formula, space group, method, remark, result
Li2SrO2, Pnma, DFT-HSE06, -, calculated E_gap 5.75 eV
SmIrSi3, I4mm, DFT-r2SCAN, -, volume 17.4 Å³/atom
stannite Cu2ZnSiTe4, -, r2SCAN+rVV10, -, formation energy -0.21 eV/atom
"HfO2: the (−111) surface of monoclinic HfO2 with 4 H added and 1 O removed, structure ac1a73", -, PBEsol, -, energy relative to the initial configuration -0.65 eV
Ag2WTe4, I-42m, r2SCAN+rVV10, -, magnetic moment 0.00 μB/atom
Ba2Pd3Ge, R-3m, DFT-r2SCAN, -, formation energy -0.59 eV/atom
Mo2ReSi6, I4/mmm, DFT-r2SCAN, -, magnetic moment 0.00 μB/atom
KNiAs, Pnma, DFT-r2SCAN, the magnetic order is undecided, highest magnetic moment on any atom 0.19 Bohr magnetons; saturation magnetization 0.05 T; magnitude of the spin polarisation P at the Fermi energy 18 %; E(lowest non-FM order) − E(FM) 0.0 meV per magnetic atom